Computed values

formula; system; theory; remark; result
amorphous indium gallium zinc oxide with an atomic ratio of In:Ga:Zn = 5:1:6; In atom (bonded to 5 O at 2.07 to 2.19 Å), undefected host, quenched structure no. 3; HSE06 on r²SCAN geometries; "such values missed their lab check, which had only other elements; a learned potential made the glass"; quadrupole coupling C_Q of ¹¹⁵In 164 MHz
slab model of the orthorhombic Pca21 ZrO2 (101) surface (free-standing, 8 cation layers); clean slab at +1.5% equibiaxial strain, polar axis along [001]; r²SCAN+rVV10; "this method missed its lab check; it may have no barrier to the lower form; only metastable"; change from the bulk in the spacing between cation layers 7 and 8 (counted from the polarization's positive face) -18.6 %